Formula  Space group  Case  Theory  net magnetization [μ_B/atom]  lab value
BiMn  P6_3/mmc  (0001) plane strained biaxially by -1.2%  GGA-PBEsol  1.66  unstrained BiMn (P63/mmc): saturation moment per atom = 1.98 μB (0 K)
CrAsSe4  -  sheet, +1.5% biaxial strain in its plane  GGA-PBEsol  0.34  -
Fe4S3Te  P4mm  -  DFT-LDA  0.00  -
CdNiCl4  C2/m  +1.2% uniaxial strain along [010]  PBE0  0.33  -